Within ωB97M-V//ωB97X-D3(BJ), the reaction Be(OH)(g) → Be(g) + OH(g) (remark: not checked against measurements) is found to have a bond dissociation energy at 0 K of 4.45 eV.
the gas-phase dissociation BH3(NHMe2) → BH2(NHMe2) + H was studied in r²SCAN-D4//ωB97X-D3(BJ) (remark: not checked against measurements), where its bond dissociation energy at 0 K equals 4.10 eV.
Within B2GP-PLYP-D3(BJ)//ωB97X-D3(BJ), cleavage of the TiCl–OH bond in gas-phase TiCl(OH) (remark: not checked against measurements) is found to have a bond dissociation energy at 0 K of 5.34 eV.
Within CCSD(T)//ωB97X-D3(BJ), the reaction Si₂H₆(g) → Si₂H₅(g) + H(g) (remark: not checked against measurements) is found to have a bond dissociation energy at 0 K of 3.77 eV.
Within CCSD(T)//ωB97X-D3(BJ), the gas-phase dissociation SiH3(NC4H8) → SiH3 + NC4H8 (ligand: pyrrolidino) (remark: not checked against measurements) is found to have a bond dissociation energy at 0 K of 3.80 eV.
the reaction InCl(OH)₂(g) → In(OH)₂(g) + Cl(g) was studied in CCSD(T)//ωB97X-D3(BJ) (remark: not checked against measurements), where its bond dissociation energy at 0 K equals 3.79 eV.
Within CCSD(T)//ωB97X-D3(BJ), the reaction AlHCl(g) → AlCl(g) + H(g) (remark: not checked against measurements) is found to have a bond dissociation energy at 0 K of 1.48 eV.
the gas-phase dissociation Ru(allyl)I(CO) → Ru(allyl)I + CO was studied in ωB97M-V//ωB97X-D3(BJ) (remark: not checked against measurements; far from the other functionals), where its bond dissociation energy at 0 K equals 1.79 eV.
the reaction SiH₃Cl(g) → SiH₃(g) + Cl(g) was studied in B2GP-PLYP-D3(BJ)//ωB97X-D3(BJ) (remark: not checked against measurements), where its bond dissociation energy at 0 K equals 4.58 eV.
Within r²SCAN-D4//ωB97X-D3(BJ), the gas-phase dissociation RhMe(CO)2 → Rh(CO)2 + CH3 (remark: not checked against measurements) is found to have a bond dissociation energy at 0 K of 2.19 eV.
the gas-phase dissociation InH2Et → InH2 + C2H5 was studied in PBE0-D3(BJ)//ωB97X-D3(BJ) (remark: not checked against measurements), where its bond dissociation energy at 0 K equals 2.38 eV.
the gas-phase dissociation SnMe(OMe)2 → SnMe(OMe) + OCH3 was studied in PBE0-D3(BJ)//ωB97X-D3(BJ) (remark: not checked against measurements), where its bond dissociation energy at 0 K equals 1.73 eV.
cleavage of the SO(OH)–OH bond in gas-phase SO(OH)₂ (parent molecule: sulfurous acid) was studied in PBE0-D3(BJ)//ωB97X-D3(BJ) (remark: not checked against measurements), where its bond dissociation energy at 0 K equals 3.03 eV.
the reaction MoO₂Cl₂(AsH₃)(g) → MoOCl₂(AsH₃)(g) + O(g) was studied in B2GP-PLYP-D3(BJ)//ωB97X-D3(BJ) (remark: not checked against measurements; a ground state's spin is unsure), where its bond dissociation energy at 0 K equals 5.90 eV.
Within B2GP-PLYP-D3(BJ)//ωB97X-D3(BJ), the gas-phase dissociation Hf(SiH3)(OMe)3 → Hf(SiH3)(OMe)2 + OCH3 (remark: not checked against measurements) is found to have a bond dissociation energy at 0 K of 5.54 eV.
the reaction InBrI(g) → InI(g) + Br(g) was studied in r²SCAN-D4//ωB97X-D3(BJ) (remark: not checked against measurements), where its bond dissociation energy at 0 K equals 1.76 eV.